First-principles data

Calculations on Sr6PN2 in No. 148 with r2SCAN+rVV10 yield a formation energy of -0.72 eV atom⁻¹.
Calculations on ScMgCo in No. 107 with r²SCAN yield an electronic DOS at the Fermi energy of 0.44 per eV per atom.
Calculations on K4FeO4 in No. 2 with r2SCAN+U yield a nearest-neighbour Fe–O distance of 1.80 Å and a nearest-neighbour K–O distance of 2.61 Å.
With r²SCAN, we obtain for Ca3La2Si4 in Pnma a ΔE_hull of 0.0 meV atom⁻¹, a cohesion energy of 4.37 eV atom⁻¹ and a mass density of 3.59 g/cm3.
With r2SCAN+rVV10, we obtain for PdVSe5 in No. 63 a R(450 nm) of 46 %, a R(550 nm) of 47 %, a R(633 nm) of 50 % and a R(650 nm) of 51 %.
With r²SCAN, we obtain for Ta2Co2AlSb in I-42d a 11 component of the elastic stiffness tensor in Voigt notation of 345 GPa, a 12 component of the elastic stiffness tensor in Voigt notation of 106 GPa, a 13 component of the elastic stiffness tensor in Voigt notation of 104 GPa, a 33 component of the elastic stiffness tensor in Voigt notation of 338 GPa, a 44 component of the elastic stiffness tensor in Voigt notation of 96.4 GPa and a 66 component of the elastic stiffness tensor in Voigt notation of 97.5 GPa.
With r²SCAN, we obtain for Co5Ir in Amm2 an electronic DOS at the Fermi energy of 0.80 per eV per atom.
Calculations on Sc2Mg3Au2Zn in P-4m2 with r²SCAN yield a formation energy of -0.51 eV atom⁻¹.